First-principles data

The neutral Sr vacancy (VSr) in strontium copper oxychloride in I4/mmm (35-atom supercell, referenced to the pure elements) was studied in HSE06 (remark: doubtful: it includes the strain energy of another functional's geometry), where its formation energy equals 7.21 eV. Within SevenNet-l3i5 (machine-learned potential), a Cl dopant on an O site (ClO) in kusachiite (copper bismuth oxide) (sublattice concentration 1/16) (remark: not the ground state) is found to have a substitution energy of 1.26 eV. Within r²SCAN, a Ti5MoZn4(110) slab in P4/mmm (6.7 Å thick film) is found to have an electron work function of 4.40 eV. an YPt2Al(10-10) slab in P6_3/mmc (11.2 Å thick film) was studied in LDA, where its electron work function equals 3.69 eV.